Calculated properties

PBEsol run on orthorhombic molybdenum nickel boride finished: PBEsol orientation-averaged coefficient of linear thermal expansion α at 300 K in the full quasiharmonic approximation = 6.0 ×10⁻⁶ K⁻¹, degree of cancellation of the positive part of the thermal expansion by negative-γ phonon modes at 300 K with the PBEsol functional = 0.0 %
PBEsol, fully quasi-harmonic run on antiperovskite Ho3AlC finished: PBEsol orientation-averaged coefficient of linear thermal expansion α at 300 K in the full quasiharmonic approximation = 7.7 ×10⁻⁶ K⁻¹
PBEsol run on ErMgTl (P-62m, no. 189) finished: PBEsol orientation-averaged coefficient of linear thermal expansion α at 300 K in the full quasiharmonic approximation = 16.2 ×10⁻⁶ K⁻¹, degree of cancellation of the positive part of the thermal expansion by negative-γ phonon modes at 300 K with the PBEsol functional = 0.0 %, (∂T/∂P)_S at 300 K from PBEsol = 8.1 K/GPa
PBEsol run on YNiAl2 (Cmcm, no. 63) finished: PBEsol orientation-averaged coefficient of linear thermal expansion α at 300 K in the full quasiharmonic approximation = 10.1 ×10⁻⁶ K⁻¹, magnitude ratio of negative to positive mode contributions to the CTE at 300 K (PBEsol) = 0.0 %
PBEsol run on LaMo2Si2B (P4/mmm, no. 123) finished: PBEsol orientation-averaged coefficient of linear thermal expansion α at 300 K in the full quasiharmonic approximation = 6.7 ×10⁻⁶ K⁻¹, magnitude ratio of negative to positive mode contributions to the CTE at 300 K (PBEsol) = 0.0 %
PBEsol run on BeB2C2 (Pmmn, no. 59) finished: PBEsol orientation-averaged coefficient of linear thermal expansion α at 300 K in the full quasiharmonic approximation = 3.4 ×10⁻⁶ K⁻¹, magnitude ratio of negative to positive mode contributions to the CTE at 300 K (PBEsol) = 0.0 %
PBEsol run on Sc3B2N3 (Cmmm) finished: PBEsol orientation-averaged coefficient of linear thermal expansion α at 300 K in the full quasiharmonic approximation = 7.7 ×10⁻⁶ K⁻¹, magnitude ratio of negative to positive mode contributions to the CTE at 300 K (PBEsol) = 0.0 %
PBEsol run on ScCoC2 (Amm2) finished: PBEsol orientation-averaged coefficient of linear thermal expansion α at 300 K in the full quasiharmonic approximation = 7.7 ×10⁻⁶ K⁻¹, degree of cancellation of the positive part of the thermal expansion by negative-γ phonon modes at 300 K with the PBEsol functional = 7 %